Calculated properties

Within r²SCAN + spin-orbit coupling, SbAsTe3 (C2/m) (remark: The undoped crystal's own electrons and holes change the coefficient by 10 μV/K or more up to 10¹⁸ per cm³ at 300 K, up to 10¹⁹ at 600 K and up to 10²⁰ at 900 K, and the second set's often at heavier doping and lower temperature too. Those values, of which some even have their sign reversed, hang on the gap, and on giving electrons and holes the same relaxation time. r2SCAN usually makes a gap too narrow. HSE06 gives these bands a gap of 0.35 eV) is found to have an intrinsic Seebeck coefficient along the second most conductive axis at 600 K of 72 μV/K and an intrinsic Seebeck coefficient along the second most conductive axis at 900 K of -45 μV/K.

Within HSE06 + spin-orbit coupling, CaPtGe2 (Immm) is found to have an intrinsic c-axis thermopower at 300 K of -9 μV/K.

BaInGeF (P4/nmm) was studied in HSE06 + spin-orbit coupling, where its 300 K thermoelectric power (TEP) without doping equals -3 μV/K.

Bi2Sn3Se6 (R-3m) was studied in HSE06 + spin-orbit coupling, where its intrinsic c-axis thermopower at 300 K equals 194 μV/K, its intrinsic c-axis thermopower at 600 K equals 225 μV/K and its intrinsic c-axis thermopower at 900 K equals 223 μV/K.

Au7P10I (P-31m) was studied in HSE06 + spin-orbit coupling, where its thermopower S (undoped, a direction, 600 K) equals 12 μV/K.

Bi4O4Se3 (Amm2) was studied in HSE06 + spin-orbit coupling, where its Sb (undoped, 300 K) equals 729 μV/K and its intrinsic c-axis thermopower at 300 K equals -1324 μV/K.

Within HSE06 + spin-orbit coupling, CsCuZrSe3 (Cmcm) is found to have a 900 K thermoelectric power (TEP) without doping of 60 μV/K.

CuIn2AsS2 (I-4m2) was studied in HSE06 + spin-orbit coupling, where its 600 K thermoelectric power (TEP) without doping equals -399 μV/K and its 900 K thermoelectric power (TEP) without doping equals -258 μV/K.